Simulation summary

PBE+D3(BJ) run on ReSTe (space group R3m), sheet, 2 layers finished: nearest-neighbor distance averaged over all atoms = 2.504 Å, thickness d from the bottommost to the topmost atom = 10.14 Å, average interlayer spacing = 6.602 Å
PBE+D3(BJ) run on 3R-MoSSe, 2D sheet, number of layers: 4 finished: nearest-neighbor distance averaged over all atoms = 2.445 Å, thickness d from the bottommost to the topmost atom = 21.74 Å, average interlayer spacing = 6.167 Å
GGA-PBE run on LiInSe2 (space group Pna2_1), (010) surface plane, 8.6 Å slab finished: nearest-neighbor distance averaged over all atoms = 2.540 Å, film thickness (nucleus to nucleus) = 6.997 Å, minimum interatomic distance = 2.466 Å
r²SCAN run on chalcopyrite-type CuPN2, (110) surface plane, 4.6 Å slab finished: nearest-neighbor distance averaged over all atoms = 1.672 Å, film thickness (nucleus to nucleus) = 4.082 Å, minimum interatomic distance = 1.538 Å
GGA-PBEsol run on WMo2, (001) film, about 13 Å thick ({110} on the underlying cubic axes), with Ru for the outermost Mo finished: nearest-neighbor distance averaged over all atoms = 2.609 Å, thickness d from the bottommost to the topmost atom = 10.73 Å, shortest interatomic distance between a substituted site and the remainder of the film = 2.558 Å
GGA-PBEsol run on PtNiSi2 (space group Pmc2_1), (010) surface plane, 11.6 Å slab finished: nearest-neighbor distance averaged over all atoms = 2.313 Å, film thickness (nucleus to nucleus) = 10.25 Å, minimum interatomic distance = 2.262 Å
GGA-PBEsol run on HfCd, (110) film, about 9 Å thick ({100} on the underlying cubic axes), with Ga for the outermost Cd finished: nearest-neighbor distance averaged over all atoms = 2.940 Å, thickness d from the bottommost to the topmost atom = 6.186 Å, shortest interatomic distance between a substituted site and the remainder of the film = 2.951 Å
GGA-PBE run on wurtzite CdTe, (11-20) surface plane, 9.4 Å slab finished: nearest-neighbor distance averaged over all atoms = 2.811 Å, film thickness (nucleus to nucleus) = 7.440 Å, minimum interatomic distance = 2.791 Å
GGA-PBEsol run on TaRe2 (space group I4/mmm), (110) surface plane, 11.1 Å slab finished: nearest-neighbor distance averaged over all atoms = 2.638 Å, film thickness (nucleus to nucleus) = 9.093 Å, minimum interatomic distance = 2.583 Å
GGA-PBEsol run on PbSi3CGe3 (space group Cm), (010) surface plane, 11.5 Å slab finished: nearest-neighbor distance averaged over all atoms = 2.171 Å, film thickness (nucleus to nucleus) = 9.913 Å, minimum interatomic distance = 1.829 Å
GGA-PBE run on Fe2Co5, (100)-oriented film, roughly 8 Å in thickness, a {310} face of the cubic parent, outermost iron substituted with titanium (remark: doubtful) finished: nearest-neighbor distance averaged over all atoms = 2.398 Å, thickness d from the bottommost to the topmost atom = 6.960 Å, shortest interatomic distance between a substituted site and the remainder of the film = 2.474 Å
r²SCAN run on Ga8TeSe3S4, 2D sheet finished: nearest-neighbor distance averaged over all atoms = 2.386 Å, thickness d from the bottommost to the topmost atom = 5.074 Å, lattice parameter a = 7.459 Å, cell length b = 12.89 Å, average nearest-neighbor distance around Se (CN = 3) = 2.461 Å, average nearest-neighbor distance around Te (CN = 3) = 2.622 Å
PBE+D3(BJ) run on InSbTe3 (space group R3m), sheet, 3 layers finished: nearest-neighbor distance averaged over all atoms = 2.981 Å, thickness d from the bottommost to the topmost atom = 26.73 Å, average interlayer spacing = 9.815 Å
GGA-PBEsol run on NbVO5 (space group Cm), (010) surface, 3.7 Å film finished: nearest-neighbor distance averaged over all atoms = 1.734 Å, film thickness (nucleus to nucleus) = 2.680 Å, minimum interatomic distance = 1.609 Å
GGA-PBEsol run on In2PSb (space group R3m), (11-20) surface plane, 8.8 Å slab finished: nearest-neighbor distance averaged over all atoms = 2.605 Å, film thickness (nucleus to nucleus) = 7.695 Å, minimum interatomic distance = 2.526 Å
GGA-PBEsol run on tetragonal HfO2, (100) surface plane, 3.6 Å slab finished: nearest-neighbor distance averaged over all atoms = 1.988 Å, film thickness (nucleus to nucleus) = 1.896 Å, minimum interatomic distance = 1.988 Å
GGA-PBE run on Ni3GeSi2 (space group Pmmn), (001) surface plane, 14.3 Å slab finished: nearest-neighbor distance averaged over all atoms = 2.337 Å, film thickness (nucleus to nucleus) = 12.53 Å, minimum interatomic distance = 2.264 Å
GGA-PBEsol run on Ti2SiGe (space group Cmmm), (010) surface plane, 6.5 Å slab finished: nearest-neighbor distance averaged over all atoms = 2.613 Å, film thickness (nucleus to nucleus) = 4.467 Å, minimum interatomic distance = 2.598 Å
GGA-PBE run on PtZnGa8 (space group C222), (010) surface plane, 11.5 Å slab finished: nearest-neighbor distance averaged over all atoms = 2.570 Å, film thickness (nucleus to nucleus) = 8.727 Å, minimum interatomic distance = 2.553 Å
r²SCAN run on Ga3AlPAs3 (space group Cm), (010) surface plane, 6.0 Å slab finished: nearest-neighbor distance averaged over all atoms = 2.394 Å, film thickness (nucleus to nucleus) = 4.484 Å, minimum interatomic distance = 2.325 Å
GGA-PBE run on Ti3Pt3Ge2Si (space group P3m1), (11-20) surface, 4.2 Å film finished: nearest-neighbor distance averaged over all atoms = 2.463 Å, film thickness (nucleus to nucleus) = 2.511 Å, minimum interatomic distance = 2.373 Å
GGA-PBE run on LaRhGe3 (space group I4mm), (100) surface, 6.7 Å film finished: nearest-neighbor distance averaged over all atoms = 2.600 Å, film thickness (nucleus to nucleus) = 4.668 Å, minimum interatomic distance = 2.382 Å
GGA-PBEsol run on HfTiO4 (space group P2_12_12), (010) surface plane, 10.2 Å slab finished: nearest-neighbor distance averaged over all atoms = 1.890 Å, film thickness (nucleus to nucleus) = 9.287 Å, minimum interatomic distance = 1.796 Å
GGA-PBEsol run on 4H-ZnS (space group P6_3mc), (11-20) surface plane, 5.7 Å slab finished: nearest-neighbor distance averaged over all atoms = 2.263 Å, film thickness (nucleus to nucleus) = 4.069 Å, minimum interatomic distance = 2.236 Å